{"formula": "CH3N adsorbed on Al/Cu-terminated θ-CuAl2(101)", "xc": "rev-vdW-DF2", "d(N_ads–Al_surf), shortest [Å]": 1.87, "d(N_ads–Cu_surf), shortest [Å]": 2.07, "intra-adsorbate C–H bond length [Å]": 1.10, "intra-adsorbate C–N bond length [Å]": 1.48}
{"formula": "reaction Ir(EtCp)(chd)* → Ir(EtCp)* + chd* on Ir(111) precovered with 5.6 NH per nm²", "case": "1.61 nm² cell, chd: 1,3-cyclohexadiene", "xc": "rev-vdW-DF2", "remark": "this method missed its lab check on clean surfaces' barriers; the surface itself rearranges; counts from the reactant's rearranged layer; the top may be too high, as its layer is in a higher form than the reactant's; the search may have missed a lower arrangement of the layer; DFT didn't follow the whole path", "transition-state energy referenced to the vapour-phase reactant [eV]": 1.50}